{"formula": "Zn₅STe₄", "sg": "R3m, rhombohedral", "xc": "DFT-PBEsol", "theoretical band gap [eV]": 0.57}